First-principles data

Within r2SCAN+rVV10, from the Fermi surface, Zr$_{3}$P$_{2}$Te$_{2}$ [R$\bar{3}$m, rhombohedral] is found to have a mean plasma frequency of 3.22 eV. FeAsSe [P21/c] was studied in r2SCAN meta-GGA, where its volume equals 16 Å³/atom. Cs2TiS3 [Cmcm] was studied in r2SCAN meta-GGA, where its electronic permittivity equals 4.77. HfSe [P63/mmc] was studied in DFT (PBE), where its formation energy equals -1.1 eV/atom.